Calculated properties

- SbGaNAs [Pm]: GGA-PBE average distance from the Sb site to the atoms in its nearest-neighbour shell 2.372 angstrom
- monoclinic ordered Sb₂S₁.₅Te₁.₅ [Cm]: PBE+D3(BJ) average distance from the Sb site to the atoms in its nearest-neighbour shell 2.835 angstrom
- trigonal GaAl₂B₃Sb₆ [P3m1]: r²SCAN (remark: doubtful: the result may have an error that comes from the set-up or the analysis) average distance from the Sb site to the atoms in its nearest-neighbour shell 2.460 angstrom